First-principles data

[HSEsol] Cu3GaP2 (I-42d): magnetization M = 0.00 μB/atom